cubic NiAl intermetallic (Pm-3m), randomly distributed C interstitials, concentration of 2.8 per 100 lattice sites, starting from the MLIP-selected site
functional: r2SCAN on PBEsol geometries
remark: the interstitials may not be on their most stable site; many interstitials left their starting site
Fermi-level DOS per atom: 0.35 states/(eV atom)

hexagonal Ru (P6<sub>3</sub>/mmc), random distribution of P on the Ru sublattice, concentration of 6.2 per 100 host sites
functional: LDA on PBEsol geometries
Fermi-level DOS per atom: 0.80 states/(eV atom)

cubic PtAl intermetallic (P2<sub>1</sub>3), freestanding (100) thin film (t = 2.93 nm), thickness 24 atomic layers, two mixed Al/Pt surfaces, each cut 0.92 Å above the underlying Al/Pt layer
functional: PBEsol + non-self-consistent spin-orbit coupling on rescaled r2SCAN geometries
Fermi-level DOS per atom: 0.136 states/(eV atom)

cubic RhAl intermetallic (Pm-3m), free-standing wire, 0.81 nm across and running along [111],, wire stoichiometry Al<sub>10</sub>Rh<sub>10</sub>, 20 atoms in the 1D unit cell
functional: PBEsol + non-self-consistent spin-orbit coupling on rescaled r2SCAN geometries
Fermi-level DOS per atom: 0.339 states/(eV atom)

rhombohedral Al<sub>5</sub>Mo intermetallic (R-3c), chemical (antisite) disorder, long-range order parameter S = -0.01, with 1 fully ordered and 0 fully disordered
functional: LDA on PBEsol geometries
remark: a cell changed shape, which a film might not allow
Fermi-level DOS per atom: 0.49 states/(eV atom)
excess energy per atom over the defect-free crystal: 0.158 eV atom⁻¹

tetragonal CuAl<sub>2</sub> intermetallic (I4/mcm), free-standing wire, 0.95 nm across and running along [110],, wire stoichiometry Al<sub>28</sub>Cu<sub>14</sub>, 42 atoms in the 1D unit cell
functional: r2SCAN
Fermi-level DOS per atom: 0.341 states/(eV atom)

orthorhombic TiSi<sub>2</sub> (titanium silicide) (Fddd), randomly distributed Si vacancies, concentration 4% on the silicon sublattice, 2.9 per 100 sites overall
functional: PBEsol
Fermi-level DOS per atom: 0.46 states/(eV atom)

cubic Ir (Fm-3m), free-standing wire, 0.84 nm across and running along [100],, 15 atoms per period
functional: PBEsol + non-self-consistent spin-orbit coupling on rescaled r2SCAN geometries
remark: the relaxation wasn't fully converged; functionals differ widely on its moments
Fermi-level DOS per atom: 1.78 states/(eV atom)

Cu (Fm-3m), free-standing 0.45 nm diameter [100] nanowire, 5 atoms per repeat
functional: PBEsol on rescaled r2SCAN geometries
Fermi-level DOS per atom: 0.259 states/(eV atom)

trigonal Ta<sub>2</sub>N (tantalum nitride) (P-3m1), random distribution of H on the N sublattice, concentration 18% on the nitrogen sublattice, 6.1 per 100 sites overall
functional: PBEsol
Fermi-level DOS per atom: 0.46 states/(eV atom)

cubic Ag (Fm-3m), free-standing wire, 0.47 nm across and running along [111],, 7 atoms per period
functional: PBEsol + non-self-consistent spin-orbit coupling on rescaled r2SCAN geometries
remark: run without spin, though it may be magnetic
Fermi-level DOS per atom: 0.997 states/(eV atom)

hexagonal TaN (tantalum nitride) (P-6m2), randomly distributed N vacancies, concentration 6% on the nitrogen sublattice, 2.9 per 100 sites overall
functional: PBEsol
Fermi-level DOS per atom: 0.18 states/(eV atom)

Rh (Fm-3m), free-standing 2.28 nm thick (100) film, 12 atomic layers
functional: PBEsol + non-self-consistent spin-orbit coupling on rescaled r2SCAN geometries
Fermi-level DOS per atom: 1.41 states/(eV atom)

hexagonal WC (tungsten carbide) (P-6m2), freestanding (0001) thin film (t = 0.43 nm), 3-layer slab, W-terminated on both sides
functional: RPBE on rescaled r2SCAN geometries
Fermi-level DOS per atom: 0.245 states/(eV atom)

cubic RhSi (rhodium silicide) (P2<sub>1</sub>3), free-standing wire, 1.15 nm across and running along [100],, wire stoichiometry Rh<sub>19</sub>Si<sub>19</sub>, 38 atoms in the 1D unit cell
functional: RPBE on rescaled r2SCAN geometries
Fermi-level DOS per atom: 0.487 states/(eV atom)

cubic IrAl intermetallic (Pm-3m), freestanding (110) thin film (t = 1.06 nm), thickness: 5 atomic layers, adsorbate: F (ordered, top side only), coverage: 7.9 atoms/nm²
functional: r2SCAN
density of states at the Fermi energy per conductor atom: 0.264 states/(eV atom)

cubic RuAl intermetallic (Pm-3m), random distribution of Mo on the Al sublattice, concentration 12% on the aluminum sublattice, 6.1 per 100 sites overall
functional: LDA on PBEsol geometries
Fermi-level DOS per atom: 0.66 states/(eV atom)

tetragonal Ru<sub>2</sub>Al<sub>3</sub> intermetallic (I4/mmm), random distribution of Al on the Ru sublattice, concentration 30% on the ruthenium sublattice, 12.0 per 100 sites overall
functional: r2SCAN on PBEsol geometries
Fermi-level DOS per atom: 0.23 states/(eV atom)

Os (P63/mmc), free-standing 0.95 nm diameter [10-10] nanowire, 24 atoms per repeat
functional: PBEsol + non-self-consistent spin-orbit coupling on rescaled r2SCAN geometries
remark: functionals differ widely on its moments; run without spin, though it may be magnetic
Fermi-level DOS per atom: 1.49 states/(eV atom)

Mo (Im-3m), free-standing 2.28 nm thick (111) film, 25 atomic layers
functional: r2SCAN
Fermi-level DOS per atom: 0.660 states/(eV atom)

tetragonal NbAs (niobium arsenide) (I4<sub>1</sub>md), freestanding (001) thin film (t = 1.77 nm), 12-atomic-layer slab, asymmetric termination, ordered H adsorption on the Nb-terminated top side at a coverage of 8.3 × 10¹⁴ atoms/cm²
functional: PBEsol on rescaled r2SCAN geometries
remark: functionals differ widely on its moments
density of states at the Fermi energy per conductor atom: 0.417 states/(eV atom)

cubic Nb (Im-3m), freestanding (110) thin film (t = 0.23 nm), 1 ML thick
functional: RPBE on rescaled r2SCAN geometries
Fermi-level DOS per atom: 1.81 states/(eV atom)

tetragonal MoSi<sub>2</sub> (molybdenum silicide) (I4/mmm), freestanding (101) thin film (t = 1.19 nm), slab of 12 atomic layers cleaved to leave Si 0.99 Å above the underlying Mo plane on each face
functional: RPBE on rescaled r2SCAN geometries
Fermi-level DOS per atom: 0.473 states/(eV atom)

orthorhombic NiSi (nickel silicide) (Pnma), random distribution of Si on the Ni sublattice, concentration 24% on the nickel sublattice, 12.0 per 100 sites overall
functional: PBEsol
remark: many defects may have changed form on relaxing; a cell changed shape, which a film might not allow
Fermi-level DOS per atom: 0.35 states/(eV atom)

cubic Ta (Im-3m), freestanding (110) thin film (t = 0.7 nm), thickness of 3 atomic planes
functional: RPBE on rescaled r2SCAN geometries
Fermi-level DOS per atom: 1.39 states/(eV atom)

ZrN (Fm-3m), randomly placed H atoms on N sites, 2.9 per 100 lattice sites, or 6% of the N sites
functional: r2SCAN on PBEsol geometries
Fermi-level DOS per atom: 0.33 states/(eV atom)

orthorhombic Cu<sub>3</sub>Al intermetallic (Pmmn), randomly distributed Al vacancies, concentration 25% on the aluminum sublattice, 6.2 per 100 sites overall
functional: PBEsol
Fermi-level DOS per atom: 0.31 states/(eV atom)

cubic Al<sub>3</sub>Sc intermetallic (Pm-3m), randomly distributed Al vacancies, concentration 8% on the aluminum sublattice, 5.8 per 100 sites overall
functional: LDA on PBEsol geometries
Fermi-level DOS per atom: 0.39 states/(eV atom)

cubic Ni<sub>3</sub>Si (nickel silicide) (Pm-3m), randomly distributed Ni vacancies, concentration 8% on the nickel sublattice, 5.8 per 100 sites overall
functional: LDA on PBEsol geometries
Fermi-level DOS per atom: 0.44 states/(eV atom)